Calculated properties

## amorphous InGaZnO4 of low density (5.53 g/cm³), O atom (neighbours Ga at 1.83 Å (which has 4 O), Ga at 1.87 Å (3 O), Zn at 1.90 Å (4 O); 3.48 Å from the defect) at an O vacancy (charge 0; the missing O was bonded to 3 In and 1 Ga; nearest metals In at 1.5 Å, Ga at 1.8 Å, In at 2.6 Å, In at 2.7 Å and Ga at 3.2 Å), 1 eV broadening, energy scale calibrated to ZnO's measured peak
r2SCAN with a full core hole results
remark: not checked against measurements; a learned potential made the glass; includes a lasting rearrangement of the glass
O K-edge absorption intensity at the top of peak 1 of 3 (as a cross section): 1.05 Mb
O K-edge absorption cross section at the 2nd of 3 peaks: 1.08 Mb
peak absorption cross section σ_peak at the oxygen K edge (3rd peak out of 3): 0.44 Mb